{"compound": "SiH3SiH2 adsorbed on Mo(321) precovered with 3.6 N(CH3)2 per nm²", "system": "1.11 nm² cell", "method": "optB88-vdW//rev-vdW-DF2", "remark": "the same calculation in rev-vdW-DF2 missed its lab check on clean surfaces; an adsorbed state may be short-lived; an adsorbate has partly split", "change in adsorption energy relative to the clean surface (positive = weaker binding) [eV]": 2.40}
{"compound": "NbF5 adsorbed on the CH3-precovered Si-terminated NbSi2(10-12) surface (6.5 CH3/nm²)", "system": "in-plane cell area 1.53 nm²", "method": "r2SCAN+rVV10//rev-vdW-DF2", "remark": "the same calculation in rev-vdW-DF2 missed its lab check on clean surfaces; the surface itself rearranges; an adsorbed state may be short-lived; a ligand has nearly left the adsorbed molecule; may include a further rebuilding of the surface; it binds differently on the clean surface", "change in adsorption energy relative to the clean surface (positive = weaker binding) [eV]": 0.46}